{"formula": "kotulskite (palladium monotelluride)", "sg": "P63/mmc, hexagonal", "case": "(10-10) facet, film thickness 14.4 Å", "xc": "LDA", "work function Φ [eV]": 5.1}
{"formula": "tetragonal ZrCo2Ni4(101)", "sg": "I4/mmm, tetragonal", "case": "film thickness 3.7 Å", "xc": "r²SCAN", "remark": "doubtful: it includes the strain energy of another functional's geometry", "specific surface energy [J/m^2]": 2.4}
{"formula": "Sc2Zr3TiNb2C8", "sg": "C2/m", "xc": "PET-OMAD-S (machine-learned potential)", "arithmetic mean of the Voigt and Reuss shear moduli [GPa]": 154.7, "isotropic Young's modulus in the Voigt–Reuss–Hill (VRH) scheme [GPa]": 376.9, "maximum zone-centre phonon frequency ω_max of the modelled cell [cm⁻¹]": 683.9, "formation energy referenced to the Imma phases of ScZr2NbC4 and ScTi2NbC4 [meV atom⁻¹]": 14.73, "ν_VRH": 0.218, "longitudinal wave speed c_L in a polycrystal [km s⁻¹]": 8.365}
{"formula": "tetragonal Cr2Pd9Sb", "sg": "P4/mmm, tetragonal", "xc": "HSE06", "density of electronic states g(E) within roughly 0.4 eV on either side of the Fermi level [states/eV per atom]": 0.492, "spin polarisation near the Fermi level [%]": 11.63, "maximum local spin moment [Bohr magnetons]": 3.560}